Computed values

reaction Rh(acac)(cod)* → Rh(cod)* + acac* on Rh(111) precovered with 3.8 NH per nm², 1.57 nm² cell, acac: acetylacetonate, cod: 1,5-cyclooctadiene / harmonic transition-state theory on rev-vdW-DF2 (remark: this method missed its lab check on clean surfaces' barriers; DFT didn't follow the whole path; may be too fast, as any rise to the separated fragments isn't counted) / log10 of the forward rate constant in s⁻¹ at 200 °C 9.8 / log10 of the forward rate constant in s⁻¹ at 300 °C 10.5 / log10 of the forward rate constant in s⁻¹ at 400 °C 10.9
fluorinated wurtzite ZnO (101̄0) surface with an F coverage of 11.9 nm⁻², reaction Zn* + 2 F* + Ga(NMe2)3(g) → Zn vacancy + ZnF(NMe2)(g) + GaF(NMe2)2(g) at a top Zn atom (originally bonded to 4 F and 1 O), lateral cell area of 1.34 nm² / HSE06-D3(BJ)//r²SCAN+rVV10 (remark: r2SCAN+rVV10 missed its lab check on which materials etch; the surface is metastable, as it has a lower form) / overall energy of reaction per atom etched 2.46 eV